MnRh2Ti (Fm-3m), neutral Rh vacancy, 32-atom cell, from the pure elements; PET-OMat-S (machine-learned potential); formation energy 1.8 eV
orthorhombic ordered Mg0.75Zn0.25O (Cmmm, no. 65), neutral zinc monovacancy (VZn), 32-atom cell, from the pure elements; r2SCAN+D4; formation energy 6.0 eV
tetragonal Hf2MgCaP4 (P4/mmm, no. 123), neutral calcium self-interstitial (Ca_i), 32-atom cell, from the pure elements; PBEsol (remark: doubtful: it includes the strain energy of another functional's geometry); formation energy 0.5 eV
α-FeBiO3, neutral iron on the bismuth site (FeBi), 30-atom cell, from the pure elements; PBE; formation energy 1.0 eV
TaWSi4 (C2/m), neutral W vacancy, 36-atom cell, from the pure elements; r2SCAN+SOC (remark: doubtful: it includes the strain energy of another functional's geometry); formation energy 4.0 eV
monoclinic HgP4 (P21/c, no. 14), neutral phosphorus on the mercury site (PHg), 40-atom cell, P-rich; PBEsol; formation energy 1.6 eV
rhombohedral Zr2Hf2C3 (R3m, no. 160), neutral hafnium monovacancy (VHf) (site 1 of 2), 28-atom cell, from the pure elements; PBEsol; formation energy 8.3 eV
rhombohedral AlInCTe (R3m, no. 160), neutral tellurium monovacancy (VTe), 28-atom cell, from the pure elements; PET-OMat-S (machine-learned potential); formation energy -1.1 eV
chalcopyrite InLiTe2, neutral lithium on the indium site (LiIn), 32-atom cell, from the pure elements; PET-OMat-S+D3(BJ) (machine-learned potential); formation energy 1.1 eV
rhombohedral NbTiH4 (R-3m, no. 166), neutral niobium on the titanium site (NbTi), 24-atom cell, from the pure elements; PBEsol; formation energy 0.7 eV
hexagonal MoTiS4 (P-6m2, no. 187), neutral sulfur monovacancy (VS) (next to 3 Ti), 24-atom cell, from the pure elements; r2SCAN+D3(BJ); formation energy 1.7 eV
orthorhombic ordered Hf0.25Ti0.75Si2 (Amm2, no. 38), neutral silicon monovacancy (VSi) (next to 2 Hf, 4 Si and 2 Ti), 36-atom cell, from the pure elements; vdW-DF-C09 (remark: doubtful: it includes the strain energy of another functional's geometry); formation energy 1.6 eV
hexagonal HfB2, neutral hafnium monovacancy (VHf), under +1.6% of biaxial strain in the (0001) plane, 24-atom cell, Hf-rich; PET-MAD-S 1.6 (machine-learned potential); formation energy 4.7 eV
monoclinic Ti5HfN6 (C2/m, no. 12), neutral titanium monovacancy (VTi) (site 2 of 3), 24-atom cell, from the pure elements; PBEsol; formation energy 4.0 eV
L11 CuPt (R-3m, no. 166), neutral copper monovacancy (VCu), 32-atom cell, Cu-rich; PBE (remark: doubtful: it includes the strain energy of another functional's geometry); formation energy 1.2 eV
triclinic ordered AlP0.25As0.25Sb0.5 (P1, no. 1), neutral phosphorus monovacancy (VP), 32-atom cell, from the pure elements; r2SCAN (remark: doubtful: it includes the strain energy of another functional's geometry); formation energy 4.3 eV
hexagonal Sn3Pt2 (P63/mmc, no. 194), neutral nitrogen at an interstitial site (N_i), 30-atom cell, Pt-rich; PBEsol; formation energy 2.5 eV
cubic TiSrO3 (Pm-3m, no. 221), neutral strontium monovacancy (VSr), 40-atom cell, from the pure elements; PBEsol; formation energy 8.8 eV
Hg3Zn3Se5Te (P3m1), neutral Hg interstitial, 36-atom cell, from the pure elements; PET-OMat-S+D3(BJ) (machine-learned potential); formation energy 0.6 eV
monoclinic Al6Sb5As (Pm, no. 6), neutral antimony monovacancy (VSb) (site 4 of 5), 24-atom cell, from the pure elements; PET-OMat-S (machine-learned potential); formation energy 3.1 eV
monoclinic SnGe2SeTe2 (Cm, no. 8), neutral tellurium monovacancy (VTe) (site 2 of 2), 24-atom cell, from the pure elements; r2SCAN; formation energy 2.0 eV
BP, neutral boron on the phosphorus site (BP) in a sheet, 32-atom cell, P-rich; optB86b-vdW (remark: doubtful: it includes the strain energy of another functional's geometry); formation energy 2.2 eV
AuCu3-type Pt3Y, neutral platinum monovacancy (VPt), 32-atom cell, Pt-rich; PBE (remark: doubtful: it includes the strain energy of another functional's geometry); formation energy 1.4 eV
triclinic W2NiLi2O8 (P-1, no. 2), neutral oxygen monovacancy (VO) (next to 2 Li, 1 Ni and 1 W), 26-atom cell, from the pure elements; revPBE (remark: doubtful: it includes the strain energy of another functional's geometry); formation energy 4.5 eV